Calculated properties

crystal	symmetry	system	theory	remark	result
Hf₂Pd₂InBi intermetallic	#122	-	DFT (r2SCAN)	-	electron density of states mass 0.91 m_e; effective density of conduction states at 300 K 2.2e+19 per cm³; distance to the next conduction band 0.00 eV; hole mass 0.66 m_e; hole density of states mass 2.0 m_e; effective density of valence states at 300 K 6.9e+19 per cm³
Sb₂(HPO₃)₃	#2	-	DFT (r2SCAN)	-	mean Bader charge (Sb) 2.13 e; mean Bader charge (H) -0.57 e; mean Bader charge (P) 3.67 e; mean Bader charge (O) -1.51 e
HfTi₄Al intermetallic	#65	-	DFT (r2SCAN)	metallic, and in good metals electrons carry most of the heat	bulk over shear modulus 2.09; longitudinal sound speed 5.16 km/s; transverse sound speed 2.79 km/s; mean sound speed 3.11 km/s; Debye temperature 355 K; minimum lattice thermal conductivity 0.88 W/(m K)
KPaV₂O₈ (potassium protactinium vanadium oxide)	#164	-	r²SCAN shifted to the HSE06 gap	-	refractive index at long wavelengths 1.89; electronic permittivity 3.57; refractive index at 589 nm 1.94; birefringence at long wavelengths 0.082; birefringence at 589 nm 0.080; Abbe number 22
Y₂Cu₂Ag intermetallic	#65	-	DFT (r2SCAN)	-	plasma frequency 4.46 eV; rms Fermi velocity 4.77 ×10⁵ m/s; resistivity times mean free path 12.5 ×10⁻¹⁶ Ω m²; lowest plasma frequency 3.91 eV; highest plasma frequency 5.06 eV; resistivity times mean free path along best axis 9.99 ×10⁻¹⁶ Ω m²
monoclinic La₂NiMnO₆	-	-	r²SCAN+U	-	electron mass (along b) 1.1 m_e; electron mass (at 6° from a) 1.3 m_e; electron mass (at 6° from the normal to the ab plane) 1.6 m_e
NpHCl₅	#15	-	r²SCAN+rVV10	-	mean Bader charge (Np) 2.31 e; mean Bader charge (H) 0.43 e; mean Bader charge (Cl) -0.55 e
SrCuMnSe₃ (strontium copper manganese selenide)	#63	-	DFT (r2SCAN)	-	plasma frequency 1.86 eV; rms Fermi velocity 2.52 ×10⁵ m/s; resistivity times mean free path 38.5 ×10⁻¹⁶ Ω m²; lowest plasma frequency 1.58 eV; highest plasma frequency 2.10 eV; resistivity times mean free path along best axis 31.2 ×10⁻¹⁶ Ω m²
CaYZn₂Al₂ intermetallic	#164	-	DFT (r2SCAN)	-	electrons per atom (filled shells, Y 4d) 2.6; band centre from the Fermi level (filled shells, Y 4d) -2.28 eV; electrons per atom (filled shells, Zn 3d) 9.9; band centre from the Fermi level (filled shells, Zn 3d) -7.43 eV; electrons per atom (filled shells, Al 3p) 3.0; band centre from the Fermi level (filled shells, Al 3p) -2.06 eV
Sr2YRuO6	P21/c	-	DFT (r2SCAN)	-	electron mass (along b) 0.63 m_e; electron mass (along a) 0.77 m_e
CaLa₃Zn₃ intermetallic	#65	-	DFT (r2SCAN)	-	colour CIELAB (L*) 84; colour CIELAB (a*) -1; colour CIELAB (b*) 3; colour CIELAB (C*) 4
La₄GeSeS₂	#10	-	r²SCAN+rVV10	-	volume 27 Å³/atom
PbGd₂F₈ (lead gadolinium fluoride)	#12	-	DFT (r2SCAN)	-	net moment 0.0 μB/atom
SrYbI₂F₂	#99	-	r²SCAN shifted to the HSE06 gap + spin-orbit coupling	-	calculated onset above band gap 0.26 eV; onset of direct absorption at 10 per μm 5.40 eV; direct absorption at 589 nm 0.00 per μm; efficiency of an ideal solar cell 0.5 μm thick by direct absorption 5.1 %
CrTeSe4	P2/m	-	r²SCAN+rVV10	-	mean Bader charge (Cr) 1.25 e; mean Bader charge (Te) 0.91 e; mean Bader charge (Se) -0.54 e
WMo₅Rh₆ intermetallic	#65	-	DFT (r2SCAN)	-	permittivity at 633 nm (ε1) -4.1; permittivity at 633 nm (ε2) 42
Sc₅Ir₄Ag intermetallic	#123	-	DFT (r2SCAN)	-	calculated band gap 0.0 eV
CoTa₂S₅ (cobalt tantalum sulfide)	#63	-	hybrid DFT (HSE06)	-	calculated least direct gap 0.78 eV
Ti2SeS3	R-3m	-	r²SCAN+rVV10	-	mean Bader charge (Ti) 1.82 e; mean Bader charge (Se) -0.79 e; mean Bader charge (S) -0.95 e
La₅Sn₂OSe	#123	-	r²SCAN+rVV10	-	mean Bader basin volume (La) 25.4 Å³; mean Bader basin volume (Sn) 44.7 Å³; mean Bader basin volume (O) 12.7 Å³; mean Bader basin volume (Se) 38.9 Å³
MgNi2Pt9	P4/mmm	-	DFT (r2SCAN)	-	resistivity times mean free path along worst axis 13.5 ×10⁻¹⁶ Ω m²
Li₂PuPN	#140	-	DFT (r2SCAN)	-	mean Bader basin volume (Li) 3.4 Å³; mean Bader basin volume (Pu) 19.1 Å³; mean Bader basin volume (P) 31.2 Å³; mean Bader basin volume (N) 17.4 Å³
BaZn₃V₂O₈(OH)₂	#166	-	DFT (r2SCAN)	-	field gradient Vzz (Ba) -17.3 ×10²¹ V/m²; field gradient's asymmetry (Ba) 0.00; quadrupole coupling size (Ba) 98.8 MHz; highest NQR line (Ba) 49.4 MHz; field gradient Vzz (Zn) -8.68 ×10²¹ V/m²; field gradient's asymmetry (Zn) 0.22
FrFeS₂ (francium iron sulfide)	#15	-	r²SCAN+rVV10 shifted to the HSE06 gap	-	refractive index at 589 nm (along b) 2.21; refractive index at 589 nm (perpendicular to the bc plane) 2.24; refractive index at 589 nm (along c) 2.59
Ca₂Mg₂As₂O	#139	-	DFT (r2SCAN)	-	bulk modulus 71 GPa
Ir₂Ga intermetallic	#36	iridium-193 Mössbauer spectra	DFT (r2SCAN)	-	mean isomer shift against Ir metal -0.53 mm/s
YZr3N4	Pm-3m	-	DFT (r2SCAN)	-	mean Bader basin volume (Y) 11.7 Å³; mean Bader basin volume (Zr) 11.9 Å³; mean Bader basin volume (N) 13.3 Å³
TlCuSe₂ (thallium copper selenide)	#122	-	DFT (r2SCAN)	-	field gradient Vzz (Tl) 2.84 ×10²¹ V/m²; field gradient's asymmetry (Tl) 0.00; field gradient Vzz (Cu) 0.08 ×10²¹ V/m²; field gradient's asymmetry (Cu) 0.00; quadrupole coupling size (Cu) 0.451 MHz; highest NQR line (Cu) 0.226 MHz
Pr₅Fe₂O₁₂ (praseodymium iron oxide)	#12	-	hybrid DFT (HSE06)	4f levels left out	calculated band gap 0.0 eV
Y₂Hf₃Zn₂ intermetallic	#160	-	DFT (r2SCAN)	-	absorption of a small sphere in water (400 to 700 nm) 13 μm²/μm³; absorption of a small sphere in water (700 to 1350 nm) 4.9 μm²/μm³
Ta₂CoAu intermetallic	#99	-	DFT (r2SCAN)	-	mean Bader basin volume (Ta) 15.4 Å³; mean Bader basin volume (Co) 13.2 Å³; mean Bader basin volume (Au) 19.7 Å³
Hf₆FeP₂ (hafnium iron phosphide)	#189	-	DFT (r2SCAN)	-	net moment 0.0 μB/atom